Computed values

r²SCAN gives AgCrHfS4 [P2/m] (+1.6% uniaxial strain along [100]) a maximum local spin moment of 2.761 μ_B.
GGA-PBEsol predicts that Ag3Cu3Sn2 [Pmm2] (at 5 GPa) has an a-axis length of 4.430 Å, a b-axis length of 5.707 Å, a c-axis length of 4.905 Å, a D<sub>calc</sub> of 10.07 g/cm3, an average nearest-neighbor distance of 2.724 Å and a minimum first-shell distance around Ag of 2.727 Å.
SevenNet-l3i5 (machine-learned potential) predicts that In<sub>3</sub>AlO<sub>6</sub> [R3, #146] has a mean atomic volume of 12 Å³ per atom.
rev-vdW-DF2 predicts that Al3B5P8 [Pmm2] has a heat of formation of 0.1 eV/atom.
GGA-PBEsol predicts that rutile ruthenia (biaxial ε<sub>∥</sub> = -2.4%, (001) plane) (remark: doubtful) has a ΔE vs. the undeformed cell of 16.84 meV per atom.
MACE-MPA-0 (machine-learned potential) predicts that SnGeSi2O8 [Cmmm] has a Hill-averaged shear modulus G<sub>H</sub> of 142.4 GPa and an isotropic Young's modulus in the Voigt–Reuss–Hill (VRH) scheme of 354.5 GPa.
GGA-PBEsol gives tetragonal perovskite TiSnO<sub>3</sub> (remark: doubtful) an electron effective mass of 1.00 m0.
GW (G0W0 from PBE) predicts that cubic perovskite potassium zinc trifluoride [Pm-3m, #221] (under uniaxial strain of -2.4% in the [001] direction) (remark: doubtful: the step to a band edge, which was taken from another method's bands, may not hold here) has a theoretical band gap E<sub>g</sub> of 7.0 eV.